Calculated properties

* rhabdophane-type yttrium orthophosphate: r²SCAN root-mean-square displacement of Y along one axis at 298 K 0.072 Å, root-mean-square displacement of P along one axis at 298 K 0.073 Å, root-mean-square displacement of O along one axis at 298 K 0.096 Å
* half-Heusler ZrNiSn (F-43m), at 600 K: r²SCAN median free path of the heat carriers 22 nm, median v_g (heat carriers) 2.8 km s⁻¹, median lifetime of heat-carrying phonons 6.8 ps
* cotunnite-type barium hydride, holes: HSE06 + SOC S (600 K, doping 1e+18 cm⁻³) 681 μV/K, S (600 K, doping 1e+19 cm⁻³) 482 μV/K, S (600 K, doping 1e+20 cm⁻³) 285 μV/K, S (600 K, doping 1e+21 cm⁻³) 106 μV/K
* AgAlO2 (Pna21): r²SCAN root-mean-square displacement of Ag along one axis at 298 K 0.129 Å, root-mean-square displacement of Al along one axis at 298 K 0.080 Å, root-mean-square displacement of O along one axis at 298 K 0.098 Å